rhombohedral lanthanum aluminium oxide (R-3c), complex formed by a substitutional Mg impurity at the Al site and an Al vacancy defect (Mg_Al–Vac_Al), charge -2; r2SCAN meta-GGA (remark: such values missed their lab check); initial-state O 1s binding-energy shift from the perfect crystal (one atom 2.8 Å from the defect's centre): -0.58 eV; initial-state O 1s binding-energy shift from the perfect crystal (one atom 3.0 Å from the defect's centre): -0.96 eV; initial-state O 1s binding-energy shift from the perfect crystal (one atom 3.9 Å from the defect's centre, the lower in value of 2 sorts there): -0.85 eV; initial-state O 1s binding-energy shift from the perfect crystal (one atom 3.9 Å from the defect's centre, the higher in value of 2 sorts there): -0.38 eV
near-interfacial V_O defect containing 2 added F atoms, a-ZrO2 on a-Al2O3, 0.1 Å into the amorphous Al2O3 from interface 1; HSE06 hybrid DFT (remark: one site in one model; its depth differs with its charge; not checked against measurements); binding energy (positive if bound) relative to 2 free F atoms (Fermi level at the CBM of amorphous ZrO2): 11.53 eV